{"compound": "Y3NiSn3Ge2", "space_group": "P-62m", "method": "r²SCAN", "absorption cross section per particle volume (C_abs/V) for a small sphere immersed in water, 400 to 700 nm [μm²/μm³]": 13, "absorption cross section per particle volume (C_abs/V) for a small sphere immersed in water, 700 to 1350 nm [μm²/μm³]": 5.6}